{"compound": "NiCrV4O12", "space_group": "P1", "method": "r2SCAN+U", "shear modulus [GPa]": 35.6, "Young's modulus [GPa]": 92.5, "Poisson's ratio": 0.30, "volumetric mass density [g/cc]": 3.59, "bulk modulus under hydrostatic loading [GPa]": 76.3, "universal anisotropy": 0.59}
{"compound": "NbNiRuRh", "space_group": "Pmmm", "method": "r²SCAN", "calculated band gap [eV]": 0.00}